An O atom (neighbours Zn at 1.92 Å (which has 4 O), Zn at 2.01 Å (4 O), Zn at 2.03 Å (4 O), Zn at 2.18 Å (5 O)) in indium zinc oxide (amorphous, 1 In per 5 Zn) (defect-free, melt-quenched sample 5, broadened by 1 eV, energy scale aligned to the experimental peak of ZnO) was studied in r²SCAN with a full core hole (remark: not checked against measurements; a learned potential made the glass), where its O K-edge absorption intensity at the top of peak 1 of 4 (as a cross section) equals 0.98 Mb, its absolute height of the 2nd of 4 peaks in the oxygen K-edge absorption spectrum equals 0.85 Mb, its O K-edge absorption cross section at the 3rd of 4 peaks equals 0.51 Mb and its cross section at the 4th of 4 maxima in the O K-edge XANES equals 0.50 Mb.